First-principles data

[r2SCAN+rVV10] AlMe2(OiPr) adsorbed on aminated monoclinic HfO2(001), with 3.8 bridging NH2 and 3.8 bridging OH per nm², molecular adsorbate, areal density 0.95 nm⁻² (remark: the surface is metastable, as it has a lower form): d_min(O_ads-Hf_surf) = 2.28 angstrom, d_min(Al_ads-O_surf) = 1.83 angstrom, maximum adsorption-induced Al–O bond length change = 0.139 angstrom, maximum adsorption-induced Al–C bond length change = 0.044 angstrom, maximum adsorption-induced C–O bond length change = 0.021 angstrom